Q: What does r²SCAN give for triclinic Ag₂O₇S₂ [P1̄]?
A: The elastic shear modulus is 10.3 GPa, the Young's modulus (Y) is 28.6 GPa, the ν is 0.39, the ρ_calc is 4.43 g/cm³, the bulk modulus of elasticity is 38.6 GPa and the universal anisotropy factor A_U is 2.3.

Q: What does r²SCAN+rVV10 give for triclinic C₁₁H₁₄ClN₃O₂S [P1̄]?
A: The elastic shear modulus is 5.8 GPa, the Young's modulus (Y) is 15.1 GPa, the ν is 0.31, the ρ_calc is 1.55 g/cm³, the bulk modulus of elasticity is 12.2 GPa and the universal anisotropy factor A_U is 3.9.

Q: What does r²SCAN give for monoclinic C₄La₃Ni [C2/m]?
A: The elastic shear modulus is 28.1 GPa, the Young's modulus (Y) is 76.3 GPa, the ν is 0.36, the ρ_calc is 6.29 g/cm³, the bulk modulus of elasticity is 88.5 GPa and the universal anisotropy factor A_U is 6.2.

Q: What does r²SCAN give for orthorhombic LaN₄NiZr₂ [Cmcm]?
A: The elastic shear modulus is 118 GPa, the Young's modulus (Y) is 297 GPa, the ν is 0.26, the ρ_calc is 7.10 g/cm³, the bulk modulus of elasticity is 204 GPa and the universal anisotropy factor A_U is 0.09.